Calculated properties

According to DFT-r2SCAN, Ca2Al3Si4 [Cmc21] has a reflectance (450 nm) of 63 %, a reflectance (550 nm) of 64 %, a reflectance (633 nm) of 64 % and a reflectance (650 nm) of 64 %.
According to DFT-r2SCAN, Al2Co3Fe [P4/mmm] has a reflectance (450 nm) of 56 %, a reflectance (550 nm) of 53 %, a reflectance (633 nm) of 53 % and a reflectance (650 nm) of 53 %.
According to r2SCAN+U, MoCr2MnO8 [Cmmm] has a reflectance (450 nm) of 21 %, a reflectance (550 nm) of 27 %, a reflectance (633 nm) of 29 % and a reflectance (650 nm) of 28 %.
At the DFT-r2SCAN level, CuMg8 [I4/mmm] shows a reflectance (450 nm) of 89 %, a reflectance (550 nm) of 89 %, a reflectance (633 nm) of 88 % and a reflectance (650 nm) of 88 %.
According to DFT-r2SCAN, Sc3MgO [Pmmm] has a reflectance (450 nm) of 45 %, a reflectance (550 nm) of 58 %, a reflectance (633 nm) of 59 % and a reflectance (650 nm) of 59 %.
According to r2SCAN+rVV10, BaAg2BiP [P4/nmm] has a reflectance (450 nm) of 44 %, a reflectance (550 nm) of 36 %, a reflectance (633 nm) of 31 % and a reflectance (650 nm) of 31 %.
According to DFT-r2SCAN, CuRhLaSi2 [I-4m2] has a reflectance (450 nm) of 37 %, a reflectance (550 nm) of 41 %, a reflectance (633 nm) of 46 % and a reflectance (650 nm) of 48 %.
At the r2SCAN+rVV10 level, RhNb2S6 [C2/m] shows a reflectance (450 nm) of 34 %, a reflectance (550 nm) of 35 %, a reflectance (633 nm) of 36 % and a reflectance (650 nm) of 35 %.
At the DFT-r2SCAN level, La3Zn2Al7 [R-3m] shows a reflectance (450 nm) of 64 %, a reflectance (550 nm) of 65 %, a reflectance (633 nm) of 65 % and a reflectance (650 nm) of 65 %.
At the DFT-r2SCAN level, Ni9FeTi2 [P4/mmm] shows a reflectance (450 nm) of 66 %, a reflectance (550 nm) of 67 %, a reflectance (633 nm) of 67 % and a reflectance (650 nm) of 68 %.
According to DFT-r2SCAN, InTiPd2 [P63/mmc] has a reflectance (450 nm) of 48 %, a reflectance (550 nm) of 51 %, a reflectance (633 nm) of 53 % and a reflectance (650 nm) of 55 %.
At the DFT-r2SCAN level, ZnRuSc [I4mm] shows a reflectance (450 nm) of 48 %, a reflectance (550 nm) of 45 %, a reflectance (633 nm) of 50 % and a reflectance (650 nm) of 51 %.
At the DFT-r2SCAN level, Ba2Mg4GeSi3 [P-4m2] shows a reflectance (450 nm) of 48 %, a reflectance (550 nm) of 41 %, a reflectance (633 nm) of 35 % and a reflectance (650 nm) of 34 %.
At the DFT-r2SCAN level, Sn2Zr2Hf3 [C2/m] shows a reflectance (450 nm) of 47 %, a reflectance (550 nm) of 50 %, a reflectance (633 nm) of 54 % and a reflectance (650 nm) of 55 %.
At the DFT-r2SCAN level, InRhMg6 [R-3m] shows a reflectance (450 nm) of 66 %, a reflectance (550 nm) of 66 %, a reflectance (633 nm) of 71 % and a reflectance (650 nm) of 71 %.
According to DFT-r2SCAN, CdNi4Pr [F-43m] has a reflectance (450 nm) of 46 %, a reflectance (550 nm) of 59 %, a reflectance (633 nm) of 64 % and a reflectance (650 nm) of 64 %.